Computed values

According to HSE06, BeAu2I3Br (space group Cm) has a calculated band gap of 2.25 eV.
At the r2SCAN level, Hf2NbV5S12 (space group P1) (remark: doubtful) shows an effective mass of electrons of 1.77 m0.
At the MS1 level, Ba2SnS4 (space group P2_1/m) shows a ΔHf of -1.57 eV per atom.
According to r2SCAN, Cd3ZnSe4 (space group P-4m2) has a lowest optical phonon frequency at Γ (imaginary shown as negative) of 37.69 1/cm, an average lattice thermal conductivity at room temperature of 5.426 W m-1 K-1, a κph(300 K) perpendicular to the c axis of 5.666 W m-1 K-1, a lattice thermal conductivity κL along c at room temperature of 4.948 W m-1 K-1 and a direction-averaged lattice contribution to the thermal conductivity at room temperature with every element isotopically pure of 5.533 W m-1 K-1.
According to MS-B86bl, HfZr3Ag2 (space group P4mm) has a ΔHf of -0.15 eV per atom.
According to SevenNet-l3i5 (machine-learned potential), Pd3NiZn2 (space group P4/mmm) has a highest phonon frequency at q = 0 for the cell used in the calculation of 196.9 1/cm.
At the PBEsol level, Zr3CuPd2Al3 (space group P-62m) shows a N(E) within ~0.2 eV of EF of 0.536 states/eV per atom, a Hill shear modulus of 49.45 GPa, a VRH Young's modulus of 132.9 GPa, an elastic stiffness coefficient c11 of 222.8 GPa, an elastic stiffness coefficient c12 of 78.09 GPa and an elastic stiffness coefficient c13 of 134.2 GPa.
According to r2SCAN, Ba2GaNbO6 (space group Fm-3m) (+1.5% biaxial strain in the (111) plane) has a static k value of 42.4.